DFT results

We ran PBEsol on the point defect Ti_Bi[0] in intermetallic Ti7Bi in I4/mmm (32-site supercell, μ_Bi at the Bi-rich limit) and found that its defect formation enthalpy ΔHf is 0.88 eV.
When C4SiTaZr2 in P3m1 is calculated with r2SCAN, the a-axis lattice constant is 3.406 angstrom and the unit-cell edge length c is 11.39 angstrom.
We ran LDA on a (110) slab of intermetallic Ni2CuAl3 in P4/mmm (4.1 Å slab) (remark: doubtful) and found that its mean density of states in a window of roughly ±0.2 eV centred on EF is 0.521 states/eV per atom.
We ran HSE06 on the point defect Pt_Cu in stannite CZGeSe (substituted fraction x = 1/8) (remark: doubtful: it includes the strain energy of another functional's geometry) and found that its energy of substitution is 1.75 eV.